First-principles data

Within HSE06 ΔSCF, an added F atom (bonded to 1 Ga at 1.76 Å; 0.9 Å into the amorphous SiO2 from the interface at the Ga face (0001) of GaN) at a Ga dangling bond (backed by three N) with added F (charge 0; at the interface at the Ga face (0001) of GaN) in a stack of SiO2 on the polar faces of GaN (remark: atoms' shifts narrowly missed their lab check; one small model of the interface) is found to have a F 1s BE referenced to the GaN VBM (calibrated to a single experimental peak) of 681.19 eV.